Simulation summary

## HfRuPtZn in F-43m
r²SCAN results
electrons per atom (filled shells, Zn 3d): 10
band centre from the Fermi level (filled shells, Zn 3d): -7.45 eV